* cubic Ni1 Sc1 (space group No. 221): r²SCAN shear modulus μ 50 GPa, Young's modulus 130 GPa
* tetragonal Au1 Rb1 Sr1 Te1 (space group No. 123): r2SCAN+rVV10 atomic volume 38 Å³ per atom
* Bi5CuMo4O20 (space group C2/c), (112) surface, on: cation: r²SCAN (remark: with the H2O split) ΔE_ads(H2O) at a metal/metalloid cation site -1.24 eV
* orthorhombic O3 Rb2 Ti1 (space group No. 63): r²SCAN density 4.23 g/cm³, ΔE vs. competing phases -38 meV atom⁻¹, cohesive energy per atom 5.07 eV/atom
* PdIn (space group Pm-3m), (110) surface: LDA workfunction 4.8 eV
* rhombohedral Hf1 Os4 Sc2 W1 (space group No. 166), (0001)-oriented surface: r²SCAN E_surf 3.0 J/m2
* Mg3Se2S (space group Immm): r²SCAN optical dielectric constant calculated with r2SCAN 5.47
* Na4Cu2SbP (space group Amm2): DD-r2SCANH with spin-orbit coupling excess of the smallest direct bandgap over the fundamental bandgap at the DD-r2SCANH level 0.15 eV